DFT results

## Si-N bond-breaking reaction in wet etching of silicon nitride by aqueous H3PO4 plus H3O⁺ (cluster model Si(NH2)2(OH)-NHSiH3), associative mechanism, 3 additional explicit waters, preformed etchant complex at 1 mol/L
r²SCAN-D4/SMD//B3LYP-D4 results
remark: this method missed its lab check
G(reactant complex) − G(separated reactants) at 25 °C: -29.7 kJ/mol
Gibbs free energy change at 25 °C from the separated reactants to transition state 1 (Si-O bond-forming step): -25.3 kJ/mol
free energy of intermediate 1 (adduct) at 25 °C with respect to the separated reactants: -90.5 kJ/mol
relative Gibbs energy of TS2 (hydrogen transfer, 25 °C, separated reactants as zero): -50.8 kJ/mol
Gibbs free energy of the second intermediate (adduct) relative to the separated reactants at 25 °C: -63.0 kJ/mol
TS3 free energy referenced to the free reactants (H transfer, 25 °C): -55.5 kJ/mol

## cubic BN (F-43m) with Si on 1.56% of the B sites (1.3×10²¹ cm⁻³), periodic array of neutral dopants, at the undoped r2SCAN lattice, no spin-orbit coupling
HSE06 on r²SCAN geometries results
remark: this method missed its lab check
theoretical E_g(doped) − E_g(undoped), taken between host-like band edges: -0.179 eV

## fluorinated monoclinic HfO2(-111), with 18.3 F per nm², Ti atom (bonded to 4 Cl, and to 2 F of the surface) of intact adsorbed TiCl4, coverage 0.76 per nm²
HSE06 ΔSCF on r²SCAN+rVV10 geometries results
remark: its lab check passed, but had no case like this; the surface is metastable, as it has a lower form; partly dissociated, with a bond stretched by over 18%; its calibration, in a metal, may not carry over; a bond of the surface opens; less sure for a transition metal in a compound
Ti 2p3/2 core-level binding energy (CLBE, from the surface's pre-adsorption vacuum level, aligned to one measured peak): 464.90 eV

## Pb adatom on free-standing O-doped 1H-WS2 monolayer (one upper-face S replaced by O), adsorption minimum, atom coming from beneath the sheet
r²SCAN+rVV10 results
remark: this method missed its lab check
vertical displacement from the sheet midplane, upward positive: -4.31 Å